DFT results

* cubic SrTiO3 (space group Pm-3m), Cr_Sr: DD-RSH-CAM (remark: less sure for a partly filled d or f shell; this method missed its lab check) transition level ε(+3/+1) measured from the VBM 0.91 eV, transition level ε(+3/+1) measured down from the CBM 3.35 eV, transition level ε(+1/0) measured from the VBM 3.28 eV, transition level ε(+1/0) measured down from the CBM 0.99 eV
* gallium phosphide GaP (space group F-43m), Frank partial bounding an extrinsic stacking fault, b = 1/3⟨111⟩, line direction ⟨110⟩, stacking fault on (111), lowest-energy core structure found, dislocation dipole array with core separation 19 Å: dielectric-dependent r²SCAN hybrid on r²SCAN geometries (remark: the same calculation in HSE06 missed its lab check; the cell has little or no gap, so it may not be converged; bands overlap or are partly filled) energy of the highest occupied state above the bulk valence band maximum, taken over both cores, for a bulk band gap of 2.35 eV 0.90 eV, lowest unoccupied level relative to the bulk VBM (over both cores, bulk band gap 2.35 eV) 1.20 eV
* ordered Ge0.25Si0.75 (space group P-4m2), O_i, chemically ordered alloy, elemental reservoirs (Δμi = 0 for all species): hybrid DFT (HSE06) (remark: a lower state may be missing; not checked against measurements) formation energy with the Fermi level at midgap -2.66 eV, preferred defect charge q with the electron chemical potential at mid-gap 0.00 e, formation energy in the 0 charge state with the Fermi level at the valence band maximum -2.66 eV
* 0°-aligned BN/BN bilayer (bottom layer Ab, top layer Bc), bottom-up stacking notation, uppercase anions, clamped-ion calculation in an external out-of-plane field D/ε0 (up is positive), top-minus-bottom vacuum potential difference with the external ramp removed: DFT (LDA) (remark: not checked against measurements) potential step at an applied field of 2 V/nm 983.8 mV
* F-terminated wurtzite ZnO(10-10) with 11.9 F/nm², reaction Zn* + F* + Zn(C2H5)2(g) → Zn(C2H5)* + ZnF(C2H5)(g) at a top Zn atom (originally bonded to 4 F and 1 O), in-plane supercell area: 1.34 nm2: rev-vdW-DF2//r²SCAN+rVV10 (remark: not checked against measurements; the surface is metastable, as it has a lower form) energy of reaction for ligand uptake 0.20 eV
* W_Al substitutional defect at the (101) symmetric [010]-tilt grain boundary in θ-CuAl2, substitutional at an Al site 2.4 Å from the GB plane, one solute per 0.92 nm²: DFT (r2SCAN) (remark: not checked against measurements; a lower structure of the clean boundary exists) solute segregation energy, referenced to a substitutional site in bulk CuAl2 (negative values favour segregation) -0.10 eV
* methylated amorphous SiO2 (a model of SiOCH), with 2.8 Si-CH3 and 1.4 OH per nm², reaction O-H* + SiH2(NEt2)2 → O-SiH2(NEt2)* + HNEt2 (SiH2(NEt2)2 = bis(diethylamino)silane) at a full inhibitor layer of (dimethylamino)trimethylsilane (bound by SiMe3(NMe2) + H* → SiC3H9* + C2H7N; 0.7 per nm²), 1.45 nm² cell: r²SCAN+rVV10 (remark: not checked against measurements; one patch of a glass that a learned potential made; the slab may have a lower form) reaction energy to the fully separated products, referenced to the separated reactants -0.35 eV
* elementary step *EtCp → *cyclo[C(CH2CH2)CHCHCHCH] + *H over Mo(110): rev-vdW-DF2 (remark: not checked against measurements) reaction energy for separately adsorbed reactants and products -0.56 eV